Computed values

Within r2SCAN+rVV10, B2H6 adsorbed on amorphous SiO2 with 4.1 OH per nm² (1.45 nm² cell) (remark: not checked against measurements; one patch of a glass that a learned potential made; the slab has a lower form) is found to have a non-dissociative adsorption energy (negative if bound) of -0.38 eV.

Within LC-ωPBE-D3(BJ)/SMD//B3LYP-D4 with no outer waters, the aqueous conversion of [WO(OH)5]²⁻ (octahedral, doublet) to [WO2(OH)3]²⁻ (trigonal bipyramidal, doublet) (mass-balanced with liquid-phase water) (remark: not checked against measurements) is found to have a ΔG° at 25 °C of 17.7 kJ/mol.

Within r²SCAN, a Zn atom (bonded to 4 O; 3.68 Å from the defect) at an O vacancy (charge +2; the missing O was bonded to 3 In and 1 Zn; nearest metals Zn at 1.7 Å, In at 2.6 Å, In at 2.7 Å, In at 2.8 Å and Zn at 3.2 Å) in In-Zn-O in the amorphous phase (In:Zn at. ratio 1:3) (remark: such values missed their lab check; a learned potential made the glass; includes a lasting rearrangement of the glass) is found to have a ⁶⁷Zn NQCC (C_Q) of 16.6 MHz and a quadrupolar asymmetry parameter η_Q of 0.69.

[GaF3(OH)(H2O)2]⁻(aq) (octahedral structure, 2S + 1 = 1) was studied in B3LYP-D4/C-PCM with no outer waters, where its internuclear distance between the most positively charged H and the O bonded to it equals 0.971 Å, its ZPVE equals 174.9 kJ/mol and its coordination number of Ga equals 6.

Within PBEsol on rescaled r2SCAN geometries, a free-standing 3.1 nm thick (100) film of Au (Fm-3m) (15 atomic layers) (remark: this method missed its lab check on elements' work functions) is found to have an electron work function of 5.19 eV.

the aqueous cleavage of the Ga-O bond of Ga(OH)2(H2O)-OSi(OH)3 (a cluster model of a silicate of Ga) by F⁻ (3 further explicit waters, etchant at 1 mol/L, a path on which the metal first binds the new group) was studied in ωB97M-V/C-PCM//B3LYP-D4 (remark: this method missed its lab check; the metal has fewer neighbors than in many solids, so may react far more easily than its film; the metal may hold too few waters; ωB97M-V's barriers on metals are below measured ones; forms with a further bridge, which can be much lower, were left out), where its Gibbs free energy barrier at 25 °C (largest rise from the reactants or any preceding minimum) equals 53.6 kJ/mol and its log10 k (Eyring, per bond, k in s⁻¹, 25 °C, 1 M etchant) equals 3.4.

Sc4NCl6 (Pbam) (r2SCAN structure, axes c < a < b) was studied in LAK, where its ballistic conductance per unit area across the (111) plane equals 0.289 ×10¹⁵ S/m².

Within LAK on r2SCAN geometries, a Ga atom (bonded to 4 O; 3.22 Å from the defect) at interstitial H (charge -1; as H on metal; nearest metals Ga at 1.6 Å, Ga at 2.4 Å, Ga at 2.9 Å, Ga at 3.0 Å and Zn at 3.1 Å) in Ga-Zn-O in the amorphous phase (Ga:Zn at. ratio 5:1) (remark: such values missed their lab check; a learned potential made the glass; usually not the lowest form at this charge; the sign means little, as η is near 1) is found to have a gallium-71 quadrupolar coupling C_Q of 15.6 MHz.